Simulation summary

Crystal; System; Functional; Hafnium–ammonia bond length [Å]; Bond distance between hafnium and the hydroxyl oxygen [Å]; d_min(Hf–OH2) [Å]; Longest Hf–water bond distance [Å]
[Hf(NH3)(OH)2(H2O)5]²⁺ complex in water; CN 8 dodecahedron, mult. = 1; B3LYP-D4/C-PCM with no outer waters; 2.348; 2.017; 2.300; 2.421